Calculated properties

Within r2SCAN meta-GGA, C2LaLu (R-3m, rhombohedral) (on the lattice of LuLaO2) is found to have a density of states within about 0.2 eV of the Fermi level of 1.241 states/eV per atom, a Drude plasma energy (mean over directions) of 4.878 eV, a Drude plasma energy (in the basal plane) of 4.751 eV, a Drude plasma energy (along c) of 5.124 eV, a resistivity times mean free path, ρλ (mean over directions) of 7.500 10⁻¹⁶ Ω m² and a resistivity times mean free path, ρλ (in the basal plane) of 8.094 10⁻¹⁶ Ω m².

Within HSE06 hybrid DFT, Cu2Ga3Sc (P6/mmm, hexagonal) is found to have a lowest optical phonon at the zone centre (negative if imaginary) of -37.94 cm⁻¹.

Within PET-OMat-S (machine-learned potential), Cu6In2MgSc3 (Immm, orthorhombic) is found to have a shear modulus (Hill average) of 42.02 GPa, a Young's modulus (Hill average) of 109.0 GPa, a highest zone-centre vibration of the computed cell of 282.8 cm⁻¹, an energy of mixing from MgScCu2 and InScCu2 in the Fm-3m structure of -4.509 meV/atom, a Poisson's ratio (Hill average) of 0.297 and a longitudinal speed of sound in a polycrystal of 4.729 km/s.

AlAs4GaIn2 (I-42m, tetragonal) was studied in r²SCAN+rVV10+SOC (remark: doubtful: it includes the strain energy of another functional's geometry), where its formation energy equals -0.42 eV/atom.

Within PET-OMAD-S (machine-learned potential), CdPb6Te7 (I4/mmm, tetragonal) is found to have an elastic constant C44 of 9.07 GPa, a Poisson's ratio (Hill average) of 0.292, a longitudinal speed of sound in a polycrystal of 2.898 km/s, a transverse speed of sound in a polycrystal of 1.571 km/s and an elastic Debye temperature of 163.5 K.

InIr4Y (F-43m, cubic) was studied in GAM, where its formation energy equals -0.24 eV/atom.

Sc2TaC2 (C2/c) was studied in HSE06 hybrid DFT, where its density of states within about 0.2 eV of the Fermi level equals 0.263 states/eV per atom.

Within DFT (PBEsol), CuPt2Si (P4/mmm, tetragonal) is found to have a resistivity times mean free path, ρλ (mean over directions) of 10.18 10⁻¹⁶ Ω m², a resistivity times mean free path, ρλ (in the basal plane) of 10.47 10⁻¹⁶ Ω m², a resistivity times mean free path, ρλ (along c) of 9.642 10⁻¹⁶ Ω m², a Poisson's ratio (Hill average) of 0.403, a longitudinal speed of sound in a polycrystal of 4.255 km/s and a transverse speed of sound in a polycrystal of 1.716 km/s.

ZnTe (zinc telluride) (F-43m, cubic) (+0.5% uniaxial strain along [111]) was studied in DFT (PBEsol), where its energy relative to the unstrained cell equals 0.173 meV/atom and its uniaxial stress, positive in tension equals 0.398 GPa.

SrRuCoAs2 (I-4m2) was studied in DFT (PBEsol), where its phonon-limited resistivity at 300 K equals 40.7 μΩ cm.

GaTaY (P4/nmm, tetragonal) (on the lattice of ScTaGa) was studied in r2SCAN meta-GGA, where its resistivity from phonons at 300 K (in the basal plane) equals 21.74 μΩ cm, its resistivity from phonons at 300 K (along c) equals 78.68 μΩ cm, its electron-phonon coupling constant λ equals 0.355 and its electrons' mean free path at 300 K equals 6.381 nm.

Within OFR2, La2AuAg3 (Pmm2) (at 1 GPa) is found to have a density of states within about 0.2 eV of the Fermi level of 0.821 states/eV per atom.

Within DFT (PBEsol), F3O3Rb3W (R3, rhombohedral) is found to have a lowest optical phonon at the zone centre (negative if imaginary) of 57.85 cm⁻¹.

Within MS-B86bl, RhRuScZr (F-43m, cubic) is found to have a formation energy of -0.82 eV/atom.

Within HSE12s, AuO2Rh (P63/mmc, hexagonal) is found to have a lowest optical phonon at the zone centre (negative if imaginary) of 49.79 cm⁻¹.

Within DFT (PBEsol), Ir2S4Zn (Fd-3m, cubic) (remark: doubtful) is found to have a mean electronic relative permittivity of 12.54, a mean lattice thermal conductivity at 300 K of 31.02 W/(m K), a mean lattice thermal conductivity at 300 K with a single isotope of each element of 32.14 W/(m K) and a long-wavelength refractive index (mean over directions) of 3.541.

Within MS0, AlCaGaZn2 (I-4m2, tetragonal) is found to have a density of states within about 0.2 eV of the Fermi level of 0.325 states/eV per atom.

Al3Hf2Ru (R-3m, rhombohedral) was studied in r2SCAN meta-GGA, where its volume equals 16.7 Å³/atom.

Within BEEF-vdW, SrCuGa (P63/mmc) is found to have a density of states within about 0.2 eV of the Fermi level of 0.803 states/eV per atom.

Within SevenNet-0 (machine-learned potential), KLaPbF6 (P3) (remark: without LO-TO splitting) is found to have a highest zone-center phonon frequency of 366 cm-1.

AlCNSi (P3m1, trigonal) (+3% biaxial strain in the (11-20) plane) was studied in r2SCAN meta-GGA, where its lowest optical phonon at the zone centre (negative if imaginary) equals 252.7 cm⁻¹, its mean lattice thermal conductivity at 300 K equals 201.9 W/(m K), its lattice thermal conductivity across the c axis at 300 K equals 227.8 W/(m K), its lattice thermal conductivity along the c axis at 300 K equals 150.0 W/(m K) and its mean lattice thermal conductivity at 300 K with a single isotope of each element equals 207.3 W/(m K).

GeVZn (P4/nmm, tetragonal) was studied in BLYP, where its density of states within about 0.2 eV of the Fermi level equals 0.614 states/eV per atom.

Within r2SCAN meta-GGA, AgInSrZn2 (Imm2, orthorhombic) is found to have a lattice constant a of 4.429 Å, a lattice constant b of 4.441 Å, a lattice constant c of 11.53 Å, a density of 6.458 g/cm³ and a mean distance to the nearest neighbour of 2.791 Å.

Within HSE06 hybrid DFT, AsBiCdSn (I212121, orthorhombic) is found to have a volume of 32.8 Å³/atom.

Within HSE06 hybrid DFT, Ba2SiZn (R3m, rhombohedral) (on the lattice of Ba2AuSi) is found to have a calculated band gap of 0.00 eV.

Within rigid-ion Morse (force field), MgSc2SnO6 (R3) is found to have a volume of 11.6 Å³/atom.

Within r2SCAN meta-GGA, CsKSe (F-43m, cubic) (on the lattice of CsKS) is found to have a calculated band gap of 2.38 eV.

Within r2SCAN meta-GGA, LaRu2Ga2B (P4/mmm) is found to have a phonon-limited resistivity at 300 K of 26.6 μΩ cm.

InKSe4Zn2 (I222, orthorhombic) was studied in HSE06 hybrid DFT, where its mean electron effective mass equals 0.23 m_e.

In the lab, unstrained CuGaSe2 (chalcopyrite, I-42d) shows a = 5.618, c = 11.01 Å (298 K) and a density of 5.57 g/cm³ (X-ray density, X-ray diffraction). Within HSE06 hybrid DFT, chalcopyrite CGSe (+1% biaxial strain in the (100) plane) is found to have a lattice constant c of 11.22 Å, a density of 5.408 g/cm³, a mean distance to the nearest neighbour of 2.437 Å, a shortest distance from Ga to its first shell of neighbours of 2.434 Å, a longest distance from Ga to its first shell of neighbours of 2.436 Å and a strain normal to the (100) plane of -1.148 %.

Within HSE06 hybrid DFT, Ca2SeTe (P-6m2, hexagonal) is found to have a calculated smallest direct gap of 3.248 eV.

Within DFT-LDA, chalcopyrite-type CuN2P (-3.6% uniaxial strain along [001]) is found to have a volume of 9.2 Å³/atom.